Formula	Space group	Case	Functional	Surface energy γ [J/m^2]
yttrium tantalum nitride YTa₂N₄	Cmcm	(130) slab, terminated by YN over 2 N	r2SCAN	1.44
NH4AlF4	P42/mbc	(100) surface, ending in F over H	r2SCAN+rVV10	0.68
Mg3Ag4	I4/mmm	(110) surface, ending in Mg3Ag4 over Mg3Ag4	r2SCAN	0.94
Gd2Cu2Cd	P4/mbm	(110) surface, ending in half a plane of Cd over Gd	r2SCAN	1.21